Computed values

r2SCAN+rVV10 run on Cu adatom on free-standing single-layer 1T-PtSe2 with a V_Pt monovacancy, binding site reached from above the sheet (remark: the spin state depends on the k-mesh) finished: Hirshfeld moment of Cu = 0.09 μB, net spin moment = 1 μB
rev-vdW-DF2 run on the reaction SiH2Cl2* → SiHCl2* + H* on Si-terminated Mo3Si(110) (remark: this method missed its lab check; the top lies below the separated reactants or products) finished: activation barrier from the adsorbed reactant = 0.15 eV, energy of the transition state relative to the gas-phase reactant = -1.41 eV